[vdW-DF2] Bi3LaO8 in Cm, (100) plane strained biaxially by +4.5%: hole effective mass m_h* harmonically averaged over directions = 2.633 mₑ
[DFT-LDA] AgAuLa in P-6m2 (remark: doubtful: it includes the strain energy of another functional's geometry): formation energy from the elements = -0.50 eV atom⁻¹
[r²SCAN] CaPb2 in P63/mmc, (0001) plane strained biaxially by -1%: density of states within about 0.2 eV of the Fermi energy = 0.394 states/eV per atom, ΔE vs. the undeformed cell = 2.201 meV/atom, average in-plane normal stress (+ tensile, − compressive) = -1.116 GPa
[SevenNet-l3i5 (machine-learned potential)] AuCu3-type In3Sc: polycrystalline shear modulus in the Voigt-Reuss-Hill approximation = 13.51 GPa, Young's modulus (Voigt–Reuss–Hill average) = 37.63 GPa, c11 = 76.96 GPa, c12 = 49.12 GPa, c44 = 13.25 GPa, ν_H = 0.393